First-principles data

AgLi2IrH6 (P-3m1) | SevenNet-0 (machine-learned potential) | shear modulus (Hill average): 11.46 GPa | Young's modulus (Hill average): 30.51 GPa | elastic constant C11: 46.23 GPa | elastic constant C12: 16.71 GPa | elastic constant C13: 15.22 GPa | elastic constant C33: 96.30 GPa
Sc3Pd4Zn2 (C2/m) | PET-OMat-S (machine-learned potential) | shear modulus (Hill average): 28.62 GPa | Young's modulus (Hill average): 78.42 GPa | Poisson's ratio (Hill average): 0.370 | longitudinal speed of sound in a polycrystal: 4.334 km/s | transverse speed of sound in a polycrystal: 1.970 km/s | elastic Debye temperature: 255.7 K